First-principles data

formula & case & theory & remark & isotropic ¹¹⁵In hyperfine coupling [MHz] & principal ¹¹⁵In hyperfine value (smallest in size) [MHz] & principal ¹¹⁵In hyperfine value (middle in size) [MHz] & principal ¹¹⁵In hyperfine value (largest in size) [MHz] \\
\hline
amorphous-phase InGaZnO4 & In atom (neighbours O at 2.07, 2.09, 2.11, 2.12 and 2.30 Å; nearest metal Zn at 3.02 Å; 5.78 Å from the defect) at an O vacancy holding one H (charge 0; as H on metal; the missing O was bonded to 1 Ga and 2 Zn; nearest metals Zn at 1.9 Å, Ga at 1.9 Å, Zn at 2.2 Å, Ga at 2.8 Å and Zn at 2.9 Å) & LAK on r²SCAN geometries & not checked against measurements; a learned potential made the glass; the structure isn't a minimum in HSE06; the isotropic part lacks core polarization; this form is never the stable one in HSE06 & 34.5 & 30.7 & 31.3 & 41.3 \\